Q: What does rev-vdW-DF2 give for adsorbed cyclo[CH(SiH2)CHCHCHCH] on the Si-terminated Mo3Si(110) surface?
A: The q_Bader(ads) is -0.79 e, the ΔΦ_ads at an area of 1.35 nm² per adsorbate is -0.33 eV and the highest harmonic vibrational frequency of the adsorbate is 3111 cm⁻¹.

Task: estimate the rev-vdW-DF2 result for SiIOC(CH3)(CHC(CH3)(O)) adsorbed on Si-terminated MnP-type RhSi(011) (axes b < a < c).
Answer: q_Bader(ads) -0.83 e, ΔΦ_ads at an area of 1.58 nm² per adsorbate -0.20 eV and highest harmonic vibrational frequency of the adsorbate 3065 cm⁻¹

Q: What does rev-vdW-DF2 give for CHNH on tetragonal MoSi2(112) with Si termination?
A: The q_Bader(ads) is -1.52 e, the ΔΦ_ads at an area of 1.24 nm² per adsorbate is -0.28 eV and the highest harmonic vibrational frequency of the adsorbate is 3397 cm⁻¹.

Q: What does r2SCAN+rVV10 give for SiH2(NHtBu)2 adsorbed on hydroxylated α-Al2O3(0001), with 15.3 bridging OH per nm² (coverage 0.73 per nm², intact)?
A: The total Bader charge summed over the adsorbate atoms, net of nuclear charge is 0.02 e and the change in vacuum level on adsorption is 0.04 eV.

Q: What does rev-vdW-DF2 give for HCO on Mo(321)?
A: The q_Bader(ads) is -1.19 e, the ΔΦ_ads at an area of 1.11 nm² per adsorbate is 0.05 eV and the highest harmonic vibrational frequency of the adsorbate is 2939 cm⁻¹.

Task: estimate the r2SCAN+rVV10 result for SiHMe3 adsorbed on hydroxylated anatase TiO2(001), with 4.7 terminal OH per nm² (coverage 0.78 per nm², intact) (remark: the real surface's reconstruction is left out).
Answer: total Bader charge summed over the adsorbate atoms, net of nuclear charge 0.03 e and change in vacuum level on adsorption -0.27 eV

Q: What does rev-vdW-DF2 give for CH2NC(CH3)NCH adsorbed on Ni-terminated δ-Ni2Si(100) (axes b < a < c)?
A: The q_Bader(ads) is -0.86 e, the ΔΦ_ads at an area of 1.05 nm² per adsorbate is -1.14 eV and the highest harmonic vibrational frequency of the adsorbate is 3052 cm⁻¹.

Q: What does rev-vdW-DF2 give for COH on W(110)?
A: The q_Bader(ads) is -0.89 e, the ΔΦ_ads at an area of 1.14 nm² per adsorbate is -0.11 eV and the highest harmonic vibrational frequency of the adsorbate is 3551 cm⁻¹.

Q: What does rev-vdW-DF2 give for CN on Al-terminated gamma-TiAl(110)?
A: The q_Bader(ads) is -2.08 e, the ΔΦ_ads at an area of 1.37 nm² per adsorbate is -0.08 eV and the highest harmonic vibrational frequency of the adsorbate is 1600 cm⁻¹.

Q: What does r2SCAN+rVV10 give for atomic O adsorbed on bare α-quartz SiO2(0001), closed by siloxane bridges (coverage 0.70 per nm²)?
A: The total Bader charge summed over the adsorbate atoms, net of nuclear charge is -0.03 e, the change in vacuum level on adsorption is 0.04 eV and the adsorbate spin magnetic moment from Hirshfeld partitioning (absolute value) is 1.95 μB.

Task: estimate the r2SCAN+rVV10 result for 1,2,4-triazole adsorbed on β-Si3N4(0001) with 6.0 NH2 and 6.0 NH per nm² (coverage 0.67 per nm², intact).
Answer: total Bader charge summed over the adsorbate atoms, net of nuclear charge -0.07 e and change in vacuum level on adsorption 0.68 eV

Q: What does rev-vdW-DF2 give for CN on N-terminated ε-TaN(10-11)?
A: The q_Bader(ads) is -1.40 e, the ΔΦ_ads at an area of 1.12 nm² per adsorbate is 0.23 eV and the highest harmonic vibrational frequency of the adsorbate is 1400 cm⁻¹.

Q: What does r2SCAN+rVV10 give for InMe3 adsorbed on Ir(111), with a quarter layer of O in fcc hollows (2×2) (coverage 0.98 per nm², intact) (remark: at best metastable, as a reacted form is lower in r2SCAN+rVV10)?
A: The total Bader charge summed over the adsorbate atoms, net of nuclear charge is 0.12 e and the work function shift upon adsorption is -0.29 eV.

Q: What does rev-vdW-DF2 give for adsorbed Ti(CH3NCH2) on Si–Ti-terminated C54-TiSi2(131) (lattice constants ordered a < b < c)?
A: The q_Bader(ads) is 0.38 e, the ΔΦ_ads at an area of 1.11 nm² per adsorbate is -0.41 eV and the highest harmonic vibrational frequency of the adsorbate is 3051 cm⁻¹.

Q: What does rev-vdW-DF2 give for N2H4 adsorbed on the Ru(0001) surface precovered with 11.8 × 10^14 O atoms/cm² (1.02 nm² cell)?
A: The q_Bader(ads) is 0.30 e, the adsorbate-induced work function change is -0.66 eV and the highest harmonic vibrational frequency of the adsorbate is 3405 cm⁻¹.

Q: What does rev-vdW-DF2 give for atomic H adsorbed on Rh(111) precovered with 7.9 NH per nm² (1.01 nm² cell)?
A: The q_Bader(ads) is -0.14 e, the adsorbate-induced work function change is 0.02 eV and the highest harmonic vibrational frequency of the adsorbate is 1158 cm⁻¹.

Q: What does rev-vdW-DF2 give for IrF2 adsorbed on Si-terminated IrSi(011) (axes b < a < c) (remark: some starts fell apart, so it may be short-lived)?
A: The q_Bader(ads) is -1.10 e, the ΔΦ_ads at an area of 1.57 nm² per adsorbate is 0.95 eV and the highest harmonic vibrational frequency of the adsorbate is 571 cm⁻¹.

Q: What does rev-vdW-DF2 give for NiI/NiSi(111) with mixed Ni/Si termination?
A: The q_Bader(ads) is -0.56 e, the ΔΦ_ads at an area of 1.16 nm² per adsorbate is 0.02 eV and the highest harmonic vibrational frequency of the adsorbate is 227 cm⁻¹.

Task: estimate the r2SCAN+rVV10 result for SiH3(NiPr2)-adsorbed hydroxylated bixbyite Y2O3 (111) surface, 3.1 bridging OH groups/nm² (coverage 0.52 per nm², intact).
Answer: total Bader charge summed over the adsorbate atoms, net of nuclear charge 0.01 e and change in vacuum level on adsorption 0.34 eV

Task: estimate the r2SCAN+rVV10 result for AlCl3 adsorbed on fluorinated monoclinic ZrO2(001), with 7.5 bridging F per nm² (coverage 0.93 per nm², intact).
Answer: total Bader charge summed over the adsorbate atoms, net of nuclear charge 0.12 e and change in vacuum level on adsorption 0.68 eV

Task: estimate the r2SCAN+rVV10 result for SF6 adsorbed on Si(110)-(1×1)-H with monolayer H termination of the top Si atoms (coverage 0.80 per nm², intact).
Answer: total Bader charge summed over the adsorbate atoms, net of nuclear charge -0.02 e and change in vacuum level on adsorption -0.03 eV

Task: estimate the rev-vdW-DF2 result for Ru(dmbd) adsorbed on Al-terminated RuAl(100) (dmbd: 2,3-dimethylbutadiene).
Answer: q_Bader(ads) -1.56 e, ΔΦ_ads at an area of 1.07 nm² per adsorbate 0.09 eV and highest harmonic vibrational frequency of the adsorbate 3068 cm⁻¹

Task: estimate the rev-vdW-DF2 result for Ti(CH3)Cp adsorbed on N/Ti-terminated TiN(100).
Answer: q_Bader(ads) 0.04 e, ΔΦ_ads at an area of 1.07 nm² per adsorbate 0.16 eV and highest harmonic vibrational frequency of the adsorbate 3151 cm⁻¹

Q: What does r2SCAN+rVV10 give for acetic acid adsorbed on a free sheet of graphene (coverage 0.77 per nm², intact)?
A: The total Bader charge summed over the adsorbate atoms, net of nuclear charge is -0.01 e and the work function shift upon adsorption is -0.05 eV.

Task: estimate the rev-vdW-DF2 result for AlF2/IrAl(110) with mixed Al/Ir termination.
Answer: q_Bader(ads) 0.43 e, ΔΦ_ads at an area of 1.02 nm² per adsorbate 0.55 eV and highest harmonic vibrational frequency of the adsorbate 827 cm⁻¹

Task: estimate the rev-vdW-DF2 result for CH2CH2I on Ni(111) (remark: some starts fell apart, so it may be short-lived).
Answer: q_Bader(ads) -0.30 e, ΔΦ_ads at an area of 0.85 nm² per adsorbate 0.15 eV and highest harmonic vibrational frequency of the adsorbate 3072 cm⁻¹

Task: estimate the rev-vdW-DF2 result for Ti(CH3C(CH2)CH3)Cl3 adsorbed on a (110)-oriented, aluminum-terminated Al3Ti substrate.
Answer: q_Bader(ads) -2.35 e, ΔΦ_ads at an area of 1.4 nm² per adsorbate 0.16 eV and highest harmonic vibrational frequency of the adsorbate 3003 cm⁻¹

Q: What does rev-vdW-DF2 give for CHCHCCCH on Co/Si-terminated CoSi(100) with 16.2 preadsorbed Si atoms per nm² (1.17 nm² cell) (remark: the surface itself rearranges; the layer rearranges into a lower form than its reference; an adsorbed state may be short-lived; the layer is metastable)?
A: The q_Bader(ads) is -2.01 e, the adsorbate-induced work function change is -0.07 eV and the highest harmonic vibrational frequency of the adsorbate is 3062 cm⁻¹.

Task: estimate the r2SCAN+rVV10 result for MoF6 adsorbed on Si0.5Ge0.5(100)-(2×1), with one Cl on each dimer atom (coverage 0.82 per nm², intact) (remark: the gap nearly closes, so it's sensitive to the cell and method; one random arrangement of the alloy).
Answer: total Bader charge summed over the adsorbate atoms, net of nuclear charge -0.06 e and change in vacuum level on adsorption 0.01 eV

Task: estimate the rev-vdW-DF2 result for Co(cyclo[C(CHCH3)CHCHCHCH])(EtCp) adsorbed on Si-terminated CoSi2(111).
Answer: q_Bader(ads) -0.05 e, ΔΦ_ads at an area of 1.49 nm² per adsorbate -1.87 eV and highest harmonic vibrational frequency of the adsorbate 3154 cm⁻¹

Task: estimate the rev-vdW-DF2 result for Hf(NH)Br2 adsorbed on Hf/N-terminated HfN(100).
Answer: q_Bader(ads) -0.65 e, ΔΦ_ads at an area of 1.03 nm² per adsorbate 0.32 eV and highest harmonic vibrational frequency of the adsorbate 3421 cm⁻¹

Task: estimate the r2SCAN+rVV10 result for HCOOH adsorbed on amorphous InGaZnO4 with 6.9 OH per nm² (coverage 0.86 per nm², intact) (remark: one small patch, and a learned potential made the glass; the surface is metastable, as it has a lower form).
Answer: total Bader charge summed over the adsorbate atoms, net of nuclear charge -0.07 e and change in vacuum level on adsorption -0.35 eV